4H-carborundum, Co_Si center, hexagonal Si site, spin moment 0 μB in charge state +1 and 1 μB in charge state 0 by DD-r²SCAN (remark: a lower electronic state was found; such values missed their lab check) → emission FWHM at 0 K for electron capture in charge state +1 0.42 eV
wurtzite gallium mononitride, Oᵢ center, total magnetic moment 1 μB for q = +1 and 0 μB for q = 0 by DD-r²SCAN (remark: the same atoms are lower as another defect; such values missed their lab check) → emission FWHM at 0 K for electron capture in charge state +1 0.34 eV